First-principles data

r2SCAN predicts that Ba2Ag2Au15 in No. 166 has a formation energy of -0.32 eV/atom.
r2SCAN+rVV10 predicts that YAgPuS4 in Imma has a formation energy of -1.63 eV/atom.
r2SCAN predicts that Rb2Co2PdS4 in No. 12 has a formation energy of -0.81 eV/atom.
r2SCAN+rVV10 gives SmBi3S6 in No. 11 a formation energy of -0.94 eV/atom.